First-principles data

Within PBEsol, Zn<sub>Si</sub> in hexagonal YCuSi [P6<sub>3</sub>/mmc] (1 in every 8 substituted) is found to have a density of states within about 0.4 eV of the Fermi energy of 0.499 states/eV per atom.

rhombohedral ordered Mg<sub>0.2</sub>Hg<sub>0.8</sub>Te (010) [R3m] (film thickness 9.2 Å) was studied in PBEsol, where its E<sub>vac</sub> − E<sub>CBM</sub> equals 4.2 eV.

TaWMo2Ge4Si4 [Imm2] was studied in PBEsol, where its heat of formation equals -0.3 eV per atom.

P<sub>Al</sub> in rhombohedral BiAlO<sub>3</sub> [R3c] (doped with 25% phosphorus) was studied in HSE06, where its computed width of the largest electronic gap close to E<sub>F</sub> equals 3.774 eV and its computed energy of the lowest unoccupied state relative to the highest occupied state equals 3.774 eV.

orthorhombic CaRhZn (010) [Pnma] (film thickness 6.6 Å) was studied in HSE06, where its computed bandgap equals 0.0 eV.

A neutral P vacancy (site 1 of 2) in Ga4P3Sb [I-42m] (32-atom cell, from the pure elements) was studied in PBEsol, where its E<sub>form</sub> equals 3.0 eV.

Neutral v<sub>C</sub> in hexagonal Hf<sub>2</sub>CSb [P6<sub>3</sub>/mmc] (32-atom cell, μ<sub>i</sub> = μ<sub>i</sub>(pure element)) was studied in HSE06 (remark: doubtful: it includes the strain energy of another functional's geometry), where its E<sub>form</sub> equals 3.1 eV.

Within PBEsol+DMFT, rhombohedral ScCrAs<sub>2</sub> (11-20) [R-3m] (film thickness 7.5 Å) is found to have a largest screened d-shell local moment in the paramagnetic phase of 3.727 μ_B and a maximum short-time (τ = 0) d-shell moment of 3.910 μ_B.

tetragonal nickel diselenide (110) [I4<sub>1</sub>/amd] (film thickness 9.7 Å) was studied in SOGGA, where its density of states within about 0.2 eV of the Fermi energy equals 0.553 states/eV per atom.

rhombohedral RhAl<sub>3</sub>S<sub>6</sub> (11-20) [R-3] (film thickness 6.0 Å) was studied in HSE06, where its surface energy γ equals 0.6 J m⁻².

Sb<sub>Se</sub> (site 2 of 3) in trigonal ordered In<sub>0.25</sub>Ga<sub>0.75</sub>Te<sub>0.25</sub>Se<sub>0.75</sub> [P3m1] (1 in every 12 substituted) was studied in rVV10, where its energy of substitution equals 1.3 eV.

Within SCAN+rVV10, tetragonal LaZrSi [P4/nmm] is found to have a mean atomic volume of 25 Å³ per atom.